{"formula": "LaTa2Fe3", "sg": "P4/mmm", "case": "(101) surface plane, film 11.6 angstroms in thickness", "xc": "PBEsol", "work function Φ [eV]": 3.69}